formula, symmetry, case, method, result
Zn4Te3Se, P-43m, "neutral vacancy on the Zn sublattice, Zn-rich", r²SCAN+rVV10, formation energy without structural relaxation 2.90 eV
PtGe2, Pnnm, "neutral vacancy on the Ge sublattice, Ge-rich", DFT (r2SCAN), formation energy without structural relaxation 1.97 eV; ΔM_net 0.0 μ_B
ε-Fe3Ge, -, "neutral vacancy on the Fe sublattice, Fe-rich", DFT (r2SCAN), formation energy without structural relaxation 1.06 eV; ΔM_net -1.9 μ_B
luzonite-type InGa3N4, -, "neutral vacancy on the In sublattice, In-rich", DFT (r2SCAN), formation energy without structural relaxation 6.11 eV; ΔM_net 3 μ_B
BeP2, C2/c, "neutral Be vacancy, site 8f at 0.08 0.19 0.08, Be-rich", DFT (r2SCAN), formation energy without structural relaxation 3.44 eV; ΔM_net 0.0 μ_B
B2 ScRh, Pm-3m, "neutral vacancy on the Rh sublattice, Rh-rich", DFT (r2SCAN), formation energy without structural relaxation 2.61 eV; ΔM_net 0.0 μ_B
YFe2Ge2, I4/mmm, "neutral vacancy on the Fe sublattice, Fe-rich", DFT (r2SCAN), formation energy without structural relaxation 1.17 eV; ΔM_net -2.3 μ_B
Bi3SbS6, P21/m, "neutral vacancy on the S sublattice, site 2e at 0.23 0.25 0.26, S-rich", r²SCAN+rVV10, formation energy without structural relaxation 1.92 eV; ΔM_net 0.0 μ_B
zinc blende InSb, F-43m, "neutral vacancy on the In sublattice, In-rich", r²SCAN+rVV10, formation energy without structural relaxation 3.08 eV
Mg3Mo2Al18, Fd-3m, "neutral vacancy on the Al sublattice, site 48f at 0.48 0.12 0.12, Al-rich", DFT (r2SCAN), formation energy without structural relaxation 1.16 eV; ΔM_net 0.0 μ_B
2H-Ag, -, "neutral lattice vacancy, Ag-rich", DFT (r2SCAN), formation energy without structural relaxation 0.88 eV; ΔM_net 0.0 μ_B
B20 FeGe, P213, "neutral vacancy on the Fe sublattice, Fe-rich", DFT (r2SCAN), formation energy without structural relaxation 0.71 eV; ΔM_net 2 μ_B